DFT results

compound  case  functional  remark  In 1s binding energy shift without final-state effects, relative to the In average in the defect-free film [eV]  initial-state In 1s core-level binding energy shift relative to the same atom in the defect-free structure [eV]
InGaZnO4 (amorphous, low density, 4.75 g/cm³)  In atom (bonded to 4 O; to 5 O without the defect; 2.43 Å from the defect) at an O vacancy (charge +2; the missing O was bonded to 3 In; nearest metals In at 2.4 Å, In at 2.6 Å, In at 2.9 Å, Zn at 3.1 Å and In at 4.0 Å)  r²SCAN  not checked against measurements; a learned potential made the glass; without the cell's charged background, about 0.2 eV higher per unit of positive charge; with the core hole its sign may differ  0.57  0.83